Computed values

PbSrS2 (P4/mmm) was studied in LDA (VWN) (remark: doubtful: it includes the strain energy of another functional's geometry), where its enthalpy of mixing ΔH_mix from the Fm-3m end members PbS and SrS equals -15.67 meV per atom.